compound; system; method; remark; d(O–H) [Å]; d(O–Hf) [Å]; H···acceptor distance of the hydrogen bond donated to Cl [Å]
HfO₂(1̄11) (monoclinic, hydroxylated, 2.3 terminal OH nm⁻² + 2.3 bridging OH nm⁻²); "surface O atom (bonded to 2 H and Hf; donating an H bond to Cl; 0.4 Å above the adsorbate-free surface's top heavy atom) beside intact adsorbed NbCl5, coverage 0.76 per nm²"; r²SCAN+rVV10; a bond of the surface opens; 0.97; 2.26; 2.19